Relaxed structures from a DFT study of P on S's site in free-standing monolayer WS2 (2H) under 2% biaxial tension

They can include metastable forms and reference structures, such as a clean host or a free molecule. Learned potentials proposed many of the starting structures, and made any amorphous part.

A slab (PS71W36, charge +1), relaxed in rev-vdW-DF2:
108
Lattice="19.4202 0 0 -9.7101 16.8184 0 0 0 19" pbc="T T F"
S -0.001 1.869 7.949
S 6.48 1.864 7.945
S 9.71 1.866 7.941
S 12.94 1.864 7.946
S 4.854 4.671 7.945
S 8.092 4.671 7.941
S 11.328 4.671 7.942
S 14.565 4.671 7.946
S -3.236 7.482 7.946
S -0.001 7.485 7.949
S 3.236 7.483 7.946
S 6.473 7.475 7.941
S 9.71 7.475 7.941
S 12.947 7.475 7.942
S -4.853 10.279 7.941
S -1.617 10.283 7.943
S 1.617 10.283 7.942
S 4.852 10.279 7.941
S 8.091 10.277 7.941
S 11.329 10.277 7.941
S -6.466 13.077 7.945
S -3.232 13.079 7.942
S 0 13.081 7.942
S 3.231 13.079 7.943
S 6.466 13.078 7.946
S 9.71 13.082 7.945
S -4.846 15.879 7.948
S -1.615 15.88 7.942
S 1.614 15.88 7.943
S 4.846 15.879 7.949
S 3.243 1.856 7.956
S 16.176 1.856 7.958
S -1.611 4.684 7.957
S 1.61 4.684 7.957
S -8.078 15.884 7.956
S 8.077 15.884 7.957
W 0.001 0 9.508
W -1.619 2.803 9.509
W 1.618 2.802 9.507
W 4.862 2.799 9.493
W 8.096 2.802 9.494
W 11.324 2.802 9.494
W 14.558 2.799 9.494
W -3.237 5.614 9.494
W 0 5.626 9.506
W 3.236 5.615 9.493
W 6.472 5.605 9.492
W 9.71 5.606 9.493
W 12.947 5.606 9.493
W -4.857 8.413 9.494
W -1.62 8.418 9.497
W 1.619 8.418 9.497
W 4.857 8.413 9.494
W 8.091 8.409 9.492
W 11.328 8.409 9.493
W -6.471 11.209 9.494
W -3.235 11.213 9.495
W 0 11.216 9.496
W 3.234 11.213 9.495
W 6.47 11.208 9.494
W 9.71 11.213 9.493
W -8.085 14.011 9.493
W -4.847 14.01 9.497
W -1.616 14.014 9.496
W 1.615 14.013 9.496
W 4.847 14.01 9.497
W 8.084 14.011 9.493
W -6.457 16.808 9.504
W -3.229 16.814 9.496
W 0 16.816 9.495
W 3.228 16.814 9.497
W 6.456 16.808 9.506
S 3.251 1.864 11.045
S 6.481 1.866 11.045
S 9.71 1.868 11.048
S 12.938 1.867 11.046
S 16.169 1.864 11.047
S -1.622 4.686 11.047
S 1.622 4.685 11.046
S 4.856 4.672 11.042
S 8.092 4.672 11.044
S 11.327 4.672 11.045
S 14.563 4.673 11.043
S -3.24 7.483 11.046
S 3.239 7.483 11.045
S 6.474 7.475 11.044
S 9.71 7.475 11.044
S 12.945 7.475 11.045
S -4.855 10.278 11.048
S -1.619 10.285 11.049
S 1.618 10.284 11.049
S 4.854 10.278 11.047
S 8.092 10.277 11.044
S 11.328 10.277 11.044
S -6.468 13.075 11.045
S -3.231 13.077 11.049
S 0 13.081 11.049
S 3.231 13.077 11.049
S 6.467 13.074 11.045
S 9.71 13.079 11.042
S -8.081 15.874 11.046
S -1.613 15.881 11.049
S 1.612 15.88 11.049
S 8.082 15.874 11.046
P -0.001 1.869 11.059
S 0 7.495 11.051
S -4.838 15.874 11.051
S 4.837 15.874 11.052

A slab (PS71W36, net moment 1 μB), relaxed in rev-vdW-DF2:
108
Lattice="19.4202 0 0 -9.7101 16.8184 0 0 0 19" pbc="T T F"
S 0 1.868 7.938
S 3.244 1.856 7.945
S 6.479 1.864 7.939
S 9.71 1.866 7.937
S 12.942 1.864 7.938
S 16.177 1.856 7.945
S -1.611 4.684 7.945
S 1.611 4.684 7.946
S 4.854 4.671 7.938
S 8.092 4.671 7.936
S 11.328 4.671 7.936
S 14.566 4.671 7.937
S -3.236 7.482 7.939
S 0 7.485 7.941
S 3.235 7.482 7.939
S 6.473 7.475 7.936
S 9.71 7.475 7.936
S 12.947 7.476 7.936
S -4.853 10.279 7.937
S -1.617 10.282 7.938
S 1.617 10.283 7.938
S 4.853 10.279 7.936
S 8.091 10.278 7.936
S 11.329 10.278 7.936
S -6.466 13.078 7.939
S -3.232 13.079 7.938
S 0 13.081 7.938
S 3.232 13.08 7.937
S 6.467 13.078 7.938
S 9.71 13.082 7.937
S -8.077 15.883 7.945
S -4.847 15.879 7.941
S -1.615 15.881 7.938
S 1.615 15.881 7.937
S 4.846 15.879 7.94
S 8.077 15.884 7.945
W 0 0.001 9.497
W -1.617 2.802 9.497
W 1.617 2.802 9.497
W 4.861 2.799 9.488
W 8.095 2.802 9.49
W 11.326 2.802 9.489
W 14.56 2.799 9.487
W -3.236 5.613 9.487
W 0 5.623 9.497
W 3.236 5.613 9.488
W 6.472 5.605 9.488
W 9.71 5.606 9.488
W 12.947 5.606 9.488
W -4.855 8.412 9.49
W -1.619 8.417 9.492
W 1.618 8.417 9.492
W 4.855 8.412 9.49
W 8.091 8.409 9.488
W 11.329 8.409 9.488
W -6.471 11.21 9.49
W -3.235 11.213 9.492
W 0 11.215 9.492
W 3.235 11.213 9.491
W 6.471 11.21 9.489
W 9.71 11.214 9.488
W -8.086 14.012 9.488
W -4.848 14.011 9.492
W -1.616 14.014 9.493
W 1.616 14.014 9.492
W 4.848 14.011 9.491
W 8.085 14.012 9.487
W -6.459 16.81 9.498
W -3.23 16.814 9.492
W 0 16.816 9.491
W 3.23 16.814 9.492
W 6.459 16.81 9.496
S 3.246 1.865 11.042
S 6.478 1.867 11.043
S 9.711 1.868 11.044
S 12.942 1.867 11.042
S 16.175 1.865 11.042
S -1.62 4.681 11.042
S 1.619 4.681 11.042
S 4.854 4.671 11.039
S 8.092 4.672 11.041
S 11.328 4.672 11.041
S 14.566 4.671 11.039
S -3.238 7.48 11.042
S 0 7.49 11.047
S 3.238 7.48 11.042
S 6.474 7.475 11.041
S 9.71 7.475 11.041
S 12.946 7.475 11.041
S -4.855 10.278 11.044
S -1.618 10.283 11.046
S 1.619 10.283 11.046
S 4.855 10.278 11.044
S 8.092 10.278 11.041
S 11.328 10.278 11.041
S -6.469 13.077 11.042
S -3.233 13.078 11.047
S 0 13.081 11.046
S 3.232 13.079 11.046
S 6.469 13.077 11.042
S 9.71 13.082 11.039
S -8.085 15.878 11.041
S -4.842 15.876 11.047
S -1.614 15.882 11.046
S 1.614 15.881 11.046
S 4.842 15.877 11.047
S 8.084 15.879 11.041
P -0.001 1.868 11.064

A slab (PS71W36, charge -1), relaxed in rev-vdW-DF2:
108
Lattice="19.4202 0 0 -9.7101 16.8184 0 0 0 19" pbc="T T F"
S 0.001 1.868 7.905
S 3.24 1.859 7.916
S 6.475 1.865 7.919
S 9.71 1.866 7.921
S 12.946 1.864 7.92
S 16.18 1.858 7.917
S -1.611 4.68 7.916
S 1.611 4.68 7.917
S 4.852 4.67 7.917
S 8.091 4.67 7.921
S 11.329 4.67 7.921
S 14.567 4.67 7.918
S -3.234 7.478 7.919
S 0 7.48 7.92
S 3.234 7.479 7.92
S 6.471 7.476 7.921
S 9.71 7.475 7.921
S 12.949 7.476 7.921
S -4.853 10.279 7.922
S -1.617 10.281 7.923
S 1.617 10.281 7.923
S 4.853 10.279 7.922
S 8.09 10.28 7.921
S 11.33 10.28 7.921
S -6.469 13.081 7.919
S -3.234 13.081 7.922
S 0 13.081 7.923
S 3.234 13.081 7.923
S 6.469 13.081 7.92
S 9.71 13.084 7.918
S -8.082 15.885 7.916
S -4.85 15.881 7.919
S -1.616 15.881 7.922
S 1.617 15.882 7.923
S 4.851 15.881 7.921
S 8.08 15.886 7.918
W 0 0.012 9.467
W -1.607 2.797 9.466
W 1.607 2.796 9.467
W 4.855 2.8 9.467
W 8.092 2.8 9.473
W 11.329 2.8 9.474
W 14.566 2.8 9.468
W -3.234 5.607 9.468
W 0 5.613 9.473
W 3.233 5.607 9.468
W 6.471 5.605 9.471
W 9.71 5.605 9.473
W 12.949 5.605 9.472
W -4.852 8.41 9.474
W -1.617 8.412 9.475
W 1.616 8.412 9.475
W 4.852 8.41 9.474
W 8.091 8.41 9.473
W 11.329 8.41 9.473
W -6.471 11.214 9.474
W -3.235 11.213 9.476
W 0 11.214 9.477
W 3.235 11.213 9.477
W 6.471 11.214 9.474
W 9.71 11.215 9.472
W -8.089 14.017 9.468
W -4.851 14.015 9.474
W -1.617 14.014 9.477
W 1.617 14.014 9.477
W 4.852 14.015 9.475
W 8.089 14.017 9.469
W -6.467 16.815 9.472
W -3.235 16.815 9.474
W 0 16.816 9.476
W 3.235 16.815 9.475
W 6.467 16.815 9.473
S 3.227 1.869 11.021
S 6.47 1.868 11.025
S 9.71 1.868 11.028
S 12.951 1.868 11.026
S 16.194 1.87 11.022
S -1.614 4.662 11.021
S 1.613 4.663 11.022
S 4.849 4.668 11.02
S 8.09 4.671 11.025
S 11.33 4.671 11.025
S 14.571 4.669 11.021
S -3.234 7.472 11.026
S 0 7.477 11.029
S 3.234 7.472 11.026
S 6.471 7.473 11.025
S 9.71 7.475 11.026
S 12.949 7.474 11.025
S -4.854 10.278 11.028
S -1.618 10.279 11.03
S 1.618 10.279 11.03
S 4.854 10.278 11.028
S 8.092 10.28 11.026
S 11.328 10.28 11.025
S -6.474 13.084 11.026
S -3.236 13.081 11.029
S 0 13.081 11.031
S 3.236 13.081 11.03
S 6.474 13.084 11.027
S 9.711 13.088 11.021
S -8.097 15.893 11.021
S -4.854 15.883 11.028
S -1.618 15.883 11.029
S 1.617 15.883 11.03
S 4.853 15.883 11.029
S 8.097 15.892 11.022
P 0 1.868 11.095
